| crystal | symmetry | method | result |
|---|---|---|---|
| C21H17NO | P21 | r²SCAN + spin-orbit coupling | spin splitting of the valence band 0.00 meV; spin-splitting energy ΔE (CB) 0.00 meV |
| Na7Ga2P5 | P2_1/m | r²SCAN + spin-orbit coupling | spin splitting of the valence band 0.00 meV; linear spin-splitting coefficient for holes 0.00 eV Å; spin-splitting energy ΔE (CB) 0.00 meV; CB spin-splitting coefficient α 0.00 eV Å |